| formula | symmetry | case | functional | remark | surface energy [J/m2] |
|---|---|---|---|---|---|
| LaRhGe | C2/m | (010) surface, 8.8 Å film | PET-MAD-S 1.6 (machine-learned potential) | - | 1.4 |
| InCu2Lu2(1 0 1) surface | P4/mbm | 9.8 Å film | r2SCAN+SOC | doubtful: it includes the strain energy of another functional's geometry | 1.5 |
| GaBa4(1 0 1) surface | I4/m | 11.6 Å film | SCAN+rVV10 | doubtful: it includes the strain energy of another functional's geometry | 0.6 |
| Sn3CuAu2(11-20) surface | P6322 | 11.1 Å film | DFT-r2SCAN | - | 0.7 |
| Ti2VN3 | P21/m | (010) surface, 5.9 Å film | optB88-vdW | doubtful: it includes the strain energy of another functional's geometry | 2.9 |
| Pt8Co(1 0 0) surface | I4/mmm | 16.5 Å film | EAM (force field) | - | 2.5 |
| Zr2NbRh | P4/mmm | (110) surface, 9.3 Å film | DFT-r2SCAN | - | 1.9 |
| MgAlB4 | P6/mmm | (11-20) surface, 4.5 Å film | DFT-r2SCAN | - | 2.6 |